Computed values

compound; space group; method; theoretical DD-RSH-CAM minimum direct gap minus fundamental gap [eV]
K6Li4Ba5Mg5H30; P1; DD-RSH-CAM with spin-orbit coupling; 0.12